Computed values

## BaZrF6 (space group No. 148)
HSE results
theoretical lowest direct bandgap: 9.12 eV

## AgFeTiS4 (space group Imma)
r²SCAN results
theoretical lowest direct bandgap: 0.10 eV

## K3Mg2F7 (space group No. 139)
r2SCAN0 results
theoretical lowest direct bandgap: 10.57 eV
crystal density: 3.04 g/cm³
energy above the convex hull of competing phases: 0 meV per atom

## RbKS (space group Pnma)
HSE results
theoretical lowest direct bandgap: 3.29 eV

## Al2O2BrCl (space group No. 38)
HSE results
theoretical lowest direct bandgap: 5.76 eV

## CdZn3Te4 (space group No. 121)
HSE results
theoretical lowest direct bandgap: 1.93 eV
crystal density: 5.57 g/cm³
energy above the convex hull of competing phases: 6 meV per atom

## Ba2Lu2O5 (space group No. 46)
HSE results
theoretical lowest direct bandgap: 3.88 eV
crystal density: 7.28 g/cm³
energy above the convex hull of competing phases: 29 meV per atom

## NaMgI3 (space group C2/c)
HSE results
theoretical lowest direct bandgap: 4.29 eV